Simulation summary

Zr<sub>5</sub>MoZn<sub>4</sub> in P4/mmm, tetragonal (partner: Ru(0001), face: (1 1 0)) was studied in r2SCAN, where its adhesion work on the Ru(0001) surface (r2SCAN meta-GGA) equals 4.36 J m-2, its wetting ratio W<sub>ad</sub>/2γ with Ru(0001) (r²SCAN) equals 0.775 and its specific interfacial energy in contact with ruthenium (0001) using the r2SCAN functional equals 0.32 J m-2.
Within r2SCAN, TiIrGe in Pnma, orthorhombic is found to have an adhesion work on the Ru(0001) surface (r2SCAN meta-GGA) of 3.01 J m-2, a specific interfacial energy in contact with ruthenium (0001) using the r2SCAN functional of 1.57 J m-2 and a wetting ratio W<sub>ad</sub>/2γ with Ru(0001) (r²SCAN) of 0.535.